[PBEsol on HSE06 geometries] MgO in Fm-3m, Li on Mg's site next to a vacancy of Mg, charge 0, spin 1/2, about C2v symmetry, nucleus: O with 1 O at 1.33 Å, 1 Li at 2.07 Å and 2 Mg at 2.32 Å, with the most spin, mean of 2 alike (remark: the sign means little, as η is near 1): quadrupole coupling eQVzz/h of ¹⁷O = 14.0 MHz
[r²SCAN on HSE06 geometries] hafnium(IV) silicate in I41/amd, #141, Si_Hf-H_i complex, charge +2, spin 1/2, about C1 symmetry, nucleus: O with 1 Si at 1.61 Å and 2 Hf at 2.11 to 2.26 Å, 2.61 Å from the atom with the most spin: quadrupole coupling eQVzz/h of ¹⁷O = -1.87 MHz, net spin on the atom (in its Voronoi cell) = 0.059 electrons
[r²SCAN on HSE06 geometries] ZrSiO4 in I41/amd, Y on Zr's site, charge 0, spin 1/2, about C1 symmetry, nucleus: O with 1 Si at 1.66 Å and 2 Zr at 2.13 to 2.83 Å, with the most spin (remark: the defect's images may have set the spin's place): quadrupole coupling eQVzz/h of ¹⁷O = -7.72 MHz, net spin on the atom (in its Voronoi cell) = 0.481 electrons
[DD-PBE0 on HSE06 geometries] m-hafnium(IV) oxide, C_O-Sc_Hf complex, charge 0, spin 1/2, on the O site with 3 Hf at a mean 2.08 Å, about C1 symmetry, nucleus: O with 4 Hf at 2.11 to 2.27 Å, 2.55 Å from the atom with the most spin (remark: the sign means little, as η is near 1): quadrupole coupling eQVzz/h of ¹⁷O = -1.08 MHz
[DD-PBE0 on HSE06 geometries] sapphire (aluminum(III) oxide), Hf_Al-V_Al complex, charge -1, spin 1/2, about C1 symmetry, nucleus: O with 4 Al at 1.86 to 2.02 Å, 2.5 Å from the atom with the most spin (remark: the sign means little, as η is near 1): quadrupole coupling eQVzz/h of ¹⁷O = 1.13 MHz
[r²SCAN on HSE06 geometries] monoclinic zirconium(IV) oxide, N_O-Y_Zr complex, charge +1, spin 1/2, on the O site with 3 Zr at a mean 2.09 Å, about C1 symmetry, nucleus: O with 3 Zr at 2.07 to 2.12 Å, 2.71 Å from the atom with the most spin: quadrupole coupling eQVzz/h of ¹⁷O = -0.85 MHz, net spin on the atom (in its Voronoi cell) = 0.030 electrons
[DD-PBE0 on HSE06 geometries] β-gallium sesquioxide in C2/m, #12, In_Ga-S_O complex, charge +1, spin 1/2, on the O site with 3 Ga at a mean 1.91 Å and the Ga site with 6 O at a mean 2.00 Å, about C1 symmetry, nucleus: O with 3 Ga at 1.89 to 2.09 Å, 2.39 Å from the atom with the most spin (remark: this charge is never the stable one; the sign means little, as η is near 1): quadrupole coupling eQVzz/h of ¹⁷O = 4.47 MHz
[r²SCAN on HSE06 geometries] gallium monoarsenide, O_As-H_i complex, charge +1, spin 1/2, about Cs symmetry, nucleus: O with 1 H at 0.99 Å and 2 Ga at 2.02 to 2.03 Å, part of the defect, 3.24 Å from the atom with the most spin (remark: this charge is never the stable one): quadrupole coupling eQVzz/h of ¹⁷O = 6.85 MHz, net spin on the atom (in its Voronoi cell) = 0.064 electrons
[r²SCAN on HSE06 geometries] tetragonal strontium titanium trioxide in I4/mcm, #140, Ru_Ti defect, charge +1, spin 3/2, about C1 symmetry, nucleus: O with 1 Ru at 1.91 Å, 1 Ti at 2.06 Å and 2 Sr at 2.68 Å, 1.91 Å from the atom with the most spin (remark: some of the distortion may be the host's own): quadrupole coupling eQVzz/h of ¹⁷O = -4.07 MHz, net spin on the atom (in its Voronoi cell) = 0.169 electrons
[r²SCAN on HSE06 geometries] hexagonal lanthanum sesquioxide in P-3m1, #164, vanadium substituting for La, charge +1, spin 1/2, about Cs symmetry, nucleus: O with 1 V at 1.77 Å and 3 La at 2.61 to 2.72 Å, 1.77 Å from the atom with the most spin, mean of 2 alike: quadrupole coupling eQVzz/h of ¹⁷O = 0.85 MHz, net spin on the atom (in its Voronoi cell) = -0.020 electrons
[r²SCAN on HSE06 geometries] ordered Hf0.5Zr0.5O2 in Pc, #7, Al_Hf-N_O complex, polar orthorhombic phase, Hf and Zr in alternate (001) planes, charge +3, spin 1/2, on the O site with 2 Hf and 1 Zr at a mean 2.11 Å, about C1 symmetry, nucleus: O with 1 Al at 1.89 Å, 1 Hf at 2.15 Å and 2 Zr at 2.23 to 2.28 Å, 2.61 Å from the atom with the most spin: quadrupole coupling eQVzz/h of ¹⁷O = -1.81 MHz, net spin on the atom (in its Voronoi cell) = 0.011 electrons
[r²SCAN on HSE06 geometries] α-quartz silicon(IV) oxide, Ge_Si-Hf_Si complex, charge -1, spin 1/2, about C1 symmetry, nucleus: O with 1 Si at 1.61 Å, 1 Ge at 1.96 Å and 1 Hf at 2.55 Å, 1.96 Å from the atom with the most spin (remark: a lower, rearranged state exists): quadrupole coupling eQVzz/h of ¹⁷O = 3.85 MHz, net spin on the atom (in its Voronoi cell) = 0.158 electrons